Computed values

| compound | space group | method | result |
|---|---|---|---|
| Y2CTe | R3m | r²SCAN | nearest-neighbour Y–C distance 2.56 Å; nearest-neighbour Y–Te distance 3.13 Å |
| Cu3AsSe4 | Pmn21, No. 31 | r²SCAN | nearest-neighbour Cu–Se distance 2.37 Å; nearest-neighbour As–Se distance 2.41 Å |
| Zr6CrIn2 | P-62m | r²SCAN | nearest-neighbour Zr–Cr distance 2.72 Å; nearest-neighbour Zr–In distance 3.09 Å |
| C24H32Cl12N6O2Pd3 | P-1, No. 2 | r²SCAN+rVV10 | nearest-neighbour H–O distance 0.98 Å; nearest-neighbour N–H distance 1.03 Å; nearest-neighbour H–C distance 1.08 Å; shortest C–C bond length 1.38 Å; nearest-neighbour H–Cl distance 2.01 Å; nearest-neighbour Pd–Cl distance 2.29 Å |
| UCrBr6 | C2/m, No. 12 | r²SCAN+U+rVV10 | nearest-neighbour Cr–Br distance 2.56 Å; nearest-neighbour U–Br distance 2.71 Å |
| AuMg2BaGe | I4mm, No. 107 | r²SCAN | nearest-neighbour Au–Ge distance 2.73 Å; nearest-neighbour Mg–Ge distance 2.78 Å; nearest-neighbour Ba–Ge distance 3.49 Å |
| PdAgSbSe3 | P212121, No. 19 | r²SCAN+rVV10 | nearest-neighbour Pd–Se distance 2.43 Å; nearest-neighbour Ag–Se distance 2.57 Å; nearest-neighbour Sb–Se distance 2.63 Å |
| In2IrY6 | Amm2, No. 38 | r²SCAN | nearest-neighbour Y–Ir distance 2.82 Å; nearest-neighbour Y–In distance 3.27 Å |
| C14H16N14Zn | C2/m, No. 12 | r²SCAN+rVV10 | nearest-neighbour C–H distance 1.08 Å; shortest N–N bond length 1.17 Å; nearest-neighbour C–N distance 1.32 Å; nearest-neighbour Zn–N distance 2.15 Å |
| Ti3Co2Rh | P4/mmm | r²SCAN | nearest-neighbour Ti–Co distance 2.58 Å; nearest-neighbour Ti–Rh distance 2.67 Å |
| Y8SiSe3S4 | R-3m, No. 166 | r²SCAN | nearest-neighbour Y–S distance 2.75 Å; nearest-neighbour Y–Si distance 2.79 Å; nearest-neighbour Y–Se distance 2.90 Å |
| In4Rh2Ti5 | Pbam, No. 55 | r²SCAN | nearest-neighbour Ti–Rh distance 2.55 Å; nearest-neighbour Rh–In distance 2.82 Å; shortest Ti–Ti bond length 2.88 Å |